Computed values

| Compound | Space group | System | Theory | Atomic volume [Å3/atom] |
|---|---|---|---|---|
| tetragonal Rb2FBr | P4/mbm, no. 127 | at 2 GPa | PBE | 28.8 |